{"compound": "splitting of CCCCO* into co-products CCC* and CO* on the (110) face of molybdenum", "method": "harmonic transition-state theory on optB88-vdW//rev-vdW-DF2", "remark": "the same calculation in rev-vdW-DF2 missed its lab check on barriers", "log10 of the forward rate constant in s⁻¹ at 200 °C": 7.2, "log10 of the forward rate constant in s⁻¹ at 300 °C": 8.3, "log10 of the forward rate constant in s⁻¹ at 400 °C": 9.1, "log10 of the site-normalized backward rate constant in s⁻¹ at unit coverages, 300 °C": 3.3}
{"compound": "breakdown of Co(CH2CHCH2)(CO) already adsorbed on Al/Co-terminated CoAl(110) into Co(CO)* and CH2CHCH2*", "method": "harmonic transition-state theory on r²SCAN+rVV10//rev-vdW-DF2", "remark": "the same calculation in rev-vdW-DF2 missed its lab check on barriers; a structure isn't fully relaxed; the energy of spin polarization is rev-vdW-DF2's; may be too high, as its change with spin is borrowed; the slab's lower magnetic state isn't used", "log10 of the forward rate constant in s⁻¹ at 200 °C": 2.1, "log10 of the forward rate constant in s⁻¹ at 300 °C": 4.3, "log10 of the forward rate constant in s⁻¹ at 400 °C": 5.7}
{"compound": "reaction Ni(CH2CHCH2)(Cp)* + O* → Ni(CH2CHCH)(Cp)* + OH* on Ni(111)", "method": "harmonic transition-state theory on rev-vdW-DF2", "remark": "this method missed its lab check on barriers", "lg(k_f/s⁻¹) at 200 °C, site-normalised, unit coverages": 2.6, "lg(k_f/s⁻¹) at 300 °C, site-normalised, unit coverages": 4.3, "lg(k_f/s⁻¹) at 400 °C, site-normalised, unit coverages": 5.5, "log10 of the site-normalized backward rate constant in s⁻¹ at unit coverages, 300 °C": -7.4}
{"compound": "CH2CHCH2* → CH2CCH2* + H* on the Al-terminated θ-CuAl2(001) surface", "method": "harmonic transition-state theory on RPBE//rev-vdW-DF2", "log10 of the forward rate constant in s⁻¹ at 200 °C": -0.9, "log10 of the forward rate constant in s⁻¹ at 300 °C": 1.6, "log10 of the forward rate constant in s⁻¹ at 400 °C": 3.4, "log10 of the site-normalized backward rate constant in s⁻¹ at unit coverages, 300 °C": 3.6}
{"compound": "the reaction H2* → 2 H* on Ru(0001) precovered with 9.8 CO per nm²", "system": "1.02 nm² cell", "method": "harmonic transition-state theory on RPBE//rev-vdW-DF2", "log10 of the forward rate constant in s⁻¹ at 200 °C": 13.0, "log10 of the forward rate constant in s⁻¹ at 300 °C": 13.1, "log10 of the forward rate constant in s⁻¹ at 400 °C": 13.1, "log10 of the site-normalized backward rate constant in s⁻¹ at unit coverages, 300 °C": 8.0, "base-10 logarithm of the reaction probability per incident gas molecule at 300 °C, if not blocked by the layer": -2.5}
{"compound": "dissociation of adsorbed C2H6 into adsorbed C2H5 and H on Ir(111)", "method": "harmonic transition-state theory on r²SCAN+rVV10//rev-vdW-DF2", "remark": "the same calculation in rev-vdW-DF2 missed its lab check on barriers", "log10 of the forward rate constant in s⁻¹ at 200 °C": 7.9, "log10 of the forward rate constant in s⁻¹ at 300 °C": 8.6, "log10 of the forward rate constant in s⁻¹ at 400 °C": 9.0, "log10 of the site-normalized backward rate constant in s⁻¹ at unit coverages, 300 °C": 6.8, "log10 γ at 300 °C, γ = reaction probability per gas-surface collision": -2.5}
{"compound": "dissociation of adsorbed SiH2OH into adsorbed SiHOH and adsorbed H on the Ru/Si-terminated (110) surface of CsCl-type RuSi", "method": "harmonic transition-state theory on RPBE//rev-vdW-DF2", "log10 of the forward rate constant in s⁻¹ at 200 °C": 8.2, "log10 of the forward rate constant in s⁻¹ at 300 °C": 9.2, "log10 of the forward rate constant in s⁻¹ at 400 °C": 9.9, "log10 of the site-normalized backward rate constant in s⁻¹ at unit coverages, 300 °C": 10.6}
{"compound": "dissociation of adsorbed CH3C(CH2)OH into adsorbed CH3C(CH)OH and H on the Al/Rh-terminated RhAl(110) surface", "method": "harmonic transition-state theory on r²SCAN+rVV10//rev-vdW-DF2", "remark": "the same calculation in rev-vdW-DF2 missed its lab check on barriers", "log10 of the forward rate constant in s⁻¹ at 200 °C": 9.5, "log10 of the forward rate constant in s⁻¹ at 300 °C": 10.0, "log10 of the forward rate constant in s⁻¹ at 400 °C": 10.5, "log10 of the site-normalized backward rate constant in s⁻¹ at unit coverages, 300 °C": 8.0, "log10 γ at 300 °C, γ = reaction probability per gas-surface collision": 0.0}